Simulation summary

crystal	symmetry	functional	result	experiment
orthorhombic nickel diselenide	-	r2SCAN	density ρ 6.43 g/cm3; signed distance to the hull of all other phases (positive above) -32 meV per atom; energy of cohesion 3.56 eV per atom	density 6.72 g/cm³ (kullerudite, calculated from X-ray cell)
silver bismuth sulfide	P63/mmc	r²SCAN+D4	density ρ 6.98 g/cm3; signed distance to the hull of all other phases (positive above) 75 meV per atom	AgBiS2 (matildite, P-3m1): density 6.9 g/cm³ (specific gravity of mineral)